We ran r²SCAN on Hf₃N₄ in No. 166 and found that its optical dielectric constant is 8.78, its lattice contribution to the permittivity ε_latt is 53.3, its optical index n is 2.96, its refractive index anisotropy (Δn) is 0.207, its sub-bandgap reflectance is 0.245 and its electronic polarizability is 14.5 Å³ per formula unit.
We ran r²SCAN+SOC on electrons in YPSe2S2 in P-1 and found that its thermoelectric power (TEP) at 900 K with doping of 1e+18 per cubic centimetre is -694 μV/K, its thermoelectric power (TEP) at 900 K with doping of 1e+19 per cubic centimetre is -496 μV/K, its thermoelectric power (TEP) at 900 K with doping of 1e+20 per cubic centimetre is -300 μV/K and its thermoelectric power (TEP) at 900 K with doping of 1e+21 per cubic centimetre is -120 μV/K.
When Ag₄HgGe₂S₇ in No. 9 is calculated with r²SCAN, the average self-force constant of Ag is 44 N/m, the average self-force constant of Hg is 65 N/m, the average self-force constant of Ge is 236 N/m and the average self-force constant of S is 132 N/m.
When ordered Ga₀.₅Al₀.₅N in No. 156 (T = 600 K) is calculated with r²SCAN, the phonon frequency below which 50% of the heat is carried is 115 1/cm and the phonon frequency below which 90% of the heat is carried is 303 1/cm.
When holes in MgAl₂SiN₄ in No. 121 is calculated with r²SCAN+SOC, the thermoelectric power (TEP) at 600 K with doping of 1e+18 per cubic centimetre is 835 μV/K, the thermoelectric power (TEP) at 600 K with doping of 1e+19 per cubic centimetre is 637 μV/K, the thermoelectric power (TEP) at 600 K with doping of 1e+20 per cubic centimetre is 439 μV/K and the thermoelectric power (TEP) at 600 K with doping of 1e+21 per cubic centimetre is 242 μV/K.
We ran r²SCAN+U on CaV2O5 in Pmmn and found that its thermal pressure slope ∂Pth/∂T along a at room temperature is 3.3 MPa/K, its ∂Pb/∂T at constant strain at room temperature is 2.2 MPa/K and its temperature derivative of thermal pressure in the c direction at room temperature is 1.9 MPa/K.
We ran r²SCAN and r²SCAN+rVV10 on MgGaAlSe4 in I-4 and found that its highest longitudinal-optic (LO) polar mode frequency is 394 1/cm.
We ran r²SCAN on 4H-Ge in P63/mmc and found that its percentage change in lattice constant a for a volume change of 1% is 0.34 and its % change in c per 1% change in cell volume is 0.33.
When holes in Sr₃Ga₃Ge₂TaO₁₄ in No. 150 is calculated with HSE06+SOC, the maximum power factor per unit relaxation time (PF/τ) at room temperature is 14 ×10¹⁰ W/(m K² s), the maximum power factor per unit relaxation time (PF/τ) at 600 K is 14 ×10¹⁰ W/(m K² s) and the maximum power factor per unit relaxation time (PF/τ) at 900 K is 13 ×10¹⁰ W/(m K² s).
We ran r²SCAN on BaSrPdO3 in Imm2 (remark: signs depend on the cell's orientation) and found that its second-order NLO tensor element d32 is -15.0 pm/V, its second-order NLO tensor element d31 is 1.98 pm/V and its second-order NLO tensor element d33 is -1.23 pm/V.
When CaPtTeO₆ in No. 149 is calculated with r²SCAN, the vibrational Helmholtz free energy at 50 K is 73 meV atom⁻¹, the vibrational Helmholtz free energy at 100 K is 72 meV atom⁻¹, the vibrational Helmholtz free energy at 200 K is 64 meV atom⁻¹, the vibrational Helmholtz free energy at 298 K is 49 meV atom⁻¹, the vibrational Helmholtz free energy at 600 K is -30 meV atom⁻¹ and the vibrational Helmholtz free energy at 1000 K is -190 meV atom⁻¹.
We ran r²SCAN on BaAl₂ in No. 227 and found that its critical temperature for superconductivity with Coulomb parameter μ* = 0.10 is 5.0 K and its critical temperature for superconductivity with Coulomb parameter μ* = 0.16 is 2.4 K.
We ran HSE06+SOC on holes in ordered CuIn₀.₅Ga₀.₅Se₂ in No. 82 and found that its maximum power factor per unit relaxation time (PF/τ) at room temperature is 12 ×10¹⁰ W/(m K² s), its maximum power factor per unit relaxation time (PF/τ) at 600 K is 38 ×10¹⁰ W/(m K² s) and its maximum power factor per unit relaxation time (PF/τ) at 900 K is 66 ×10¹⁰ W/(m K² s).
When PdSnS in No. 198 is calculated with r²SCAN, the longitudinal piezoelectric e constant maximised over direction is 0.07 C m⁻², the longitudinal d_max is 0.8 pC/N, the maximum shear piezoelectric coefficient d is 1.4 pC/N, the hydrostatic d coefficient magnitude is 0.0 pC/N, the longitudinal piezoelectric g constant maximised over direction is 2.3 mV m/N and the maximum thickness-mode electromechanical coupling coefficient k_t² is 0.0 %.
When YAlIrO₆ in No. 163 is calculated with r²SCAN and HSE06, the optical dielectric constant is 5.65, the lattice contribution to the permittivity ε_latt is 12.8, the optical index n is 2.38, the refractive index anisotropy (Δn) is 0.229, the sub-bandgap reflectance is 0.166 and the electronic polarizability is 15.3 Å³ per formula unit.
When CoCrSbO6 in P42nm (at 300 K) is calculated with r²SCAN+U, the median mean free path of heat carriers is 64 nm, the median velocity of the phonons responsible for heat conduction is 4.0 km/s and the median phonon scattering time for heat-carrying modes is 13 ps.
We ran r²SCAN+SOC on holes in Bi3NbO7 in P-1 and found that its thermoelectric power (TEP) at room temperature with doping of 1e+18 per cubic centimetre is 561 μV/K, its thermoelectric power (TEP) at room temperature with doping of 1e+19 per cubic centimetre is 367 μV/K, its thermoelectric power (TEP) at room temperature with doping of 1e+20 per cubic centimetre is 200 μV/K and its thermoelectric power (TEP) at room temperature with doping of 1e+21 per cubic centimetre is 75 μV/K.
We ran r²SCAN+rVV10 on BaCuScTe₂Se in No. 63 (T = 300 K) and found that its median mean free path of heat carriers is 26 nm, its median velocity of the phonons responsible for heat conduction is 2.0 km/s and its median phonon scattering time for heat-carrying modes is 14 ps.
When AgBiMo₂O₈ in No. 82 is calculated with r²SCAN (remark: without LO-TO splitting), the highest-frequency Γ mode without LO–TO splitting is 870 1/cm.
When CdGeN₂ in No. 122 is calculated with r²SCAN+SOC (remark: The undoped crystal's own electrons and holes change the coefficient by 10 μV/K or more up to 10¹⁸ per cm³ at 900 K, and the second set's often at heavier doping and lower temperature too. Those values hang on the gap, and on giving electrons and holes the same relaxation time. r2SCAN usually makes a gap too narrow. HSE06 gives these bands a gap of 2.03 eV), the S_undoped(900 K) is -535 μV/K.
We ran r²SCAN+rVV10 on CaSnSe3 in R-3 (at 600 K) and found that its median mean free path of heat carriers is 14 nm, its median velocity of the phonons responsible for heat conduction is 1.9 km/s and its median phonon scattering time for heat-carrying modes is 6.3 ps.
We ran r²SCAN on CaMg₅P₄ in No. 164 (T = 600 K) and found that its a-axis lattice thermal conductivity of a single 100 nm grain is 1.4 W/(m·K), its b-axis lattice thermal conductivity of a single 100 nm grain is 1.4 W/(m·K) and its κL along c in a single 100 nm grain is 1.4 W/(m·K).
When electrons in MgBe₂S₃ in No. 9 is calculated with r²SCAN+SOC, the thermoelectric power (TEP) at 600 K with doping of 1e+18 per cubic centimetre is -479 μV/K, the thermoelectric power (TEP) at 600 K with doping of 1e+19 per cubic centimetre is -285 μV/K and the thermoelectric power (TEP) at 600 K with doping of 1e+20 per cubic centimetre is -132 μV/K.
We ran r²SCAN+SOC on holes in Bi₂Hg₃S₂Cl₈ in No. 12 and found that its thermoelectric power (TEP) at 600 K with doping of 1e+18 per cubic centimetre is 728 μV/K, its thermoelectric power (TEP) at 600 K with doping of 1e+19 per cubic centimetre is 529 μV/K, its thermoelectric power (TEP) at 600 K with doping of 1e+20 per cubic centimetre is 331 μV/K and its thermoelectric power (TEP) at 600 K with doping of 1e+21 per cubic centimetre is 135 μV/K.
When AlGeP in No. 156 (T = 300 K) is calculated with r²SCAN, the a-axis lattice thermal conductivity is 55 W/(m·K), the LTC along the b-axis is 55 W/(m·K) and the LTC along the c-axis is 31 W/(m·K).
When L12 LaTl3 in Pm-3m is calculated with PBEsol+SOC, the electrical resistivity at 300 K is 38 uOhm cm.
When holes in TiSn4O10 in P-1 is calculated with r²SCAN+SOC, the maximum power factor per unit relaxation time (PF/τ) at room temperature is 4.2 ×10¹⁰ W/(m K² s), the maximum power factor per unit relaxation time (PF/τ) at 600 K is 11 ×10¹⁰ W/(m K² s) and the maximum power factor per unit relaxation time (PF/τ) at 900 K is 16 ×10¹⁰ W/(m K² s).
When CsCl-type LuHg is calculated with r²SCAN, the SC gap is 0.033 meV, the London penetration length is 43 nm, the superconducting coherence length is 3200 nm, the γ (with electron-phonon mass enhancement) is 3.5 mJ/(K² mol of formula units), the spin-summed Fermi-level DOS is 0.52 per eV per atom and the unscreened plasma energy ħω_pl is 5.5 eV.
We ran r²SCAN on BaPt₅ in No. 191 and found that its unscreened plasma energy ħω_pl is 4.4 eV, its Fermi-surface rms of the electron group velocity is 0.53 ×10⁶ m/s, its spin-summed Fermi-level DOS is 0.51 per eV per atom, its EPC constant λ is 0.31, its electron–phonon transport coupling constant λtr is 0.35 and its phonon energy at which the cumulative transport electron-phonon coupling reaches half its total is 10 meV.
We ran r²SCAN+rVV10 and r²SCAN on Ba2Cu2S3 in C2/m and found that its effective longitudinal optical phonon frequency is 27 meV.
We ran r²SCAN+SOC on electrons in La3BiTe3 in R-3 (remark: The undoped crystal's own electrons and holes change the coefficient by 10 μV/K or more up to 10¹⁹ per cm³ at 600 K and up to 10²⁰ at 900 K, and the second set's often at heavier doping and lower temperature too. Those values hang on the gap, and on giving electrons and holes the same relaxation time. r2SCAN usually makes a gap too narrow. HSE06 gives these bands a gap of 0.49 eV) and found that its maximum power factor per unit relaxation time (PF/τ) at room temperature is 5.0 ×10¹⁰ W/(m K² s), its maximum power factor per unit relaxation time (PF/τ) at 600 K is 14 ×10¹⁰ W/(m K² s) and its maximum power factor per unit relaxation time (PF/τ) at 900 K is 20 ×10¹⁰ W/(m K² s).
When electrons in AgCuS in No. 62 is calculated with HSE06+SOC, the thermoelectric power (TEP) at 900 K with doping of 1e+18 per cubic centimetre is -659 μV/K, the thermoelectric power (TEP) at 900 K with doping of 1e+19 per cubic centimetre is -467 μV/K, the thermoelectric power (TEP) at 900 K with doping of 1e+20 per cubic centimetre is -285 μV/K and the thermoelectric power (TEP) at 900 K with doping of 1e+21 per cubic centimetre is -137 μV/K.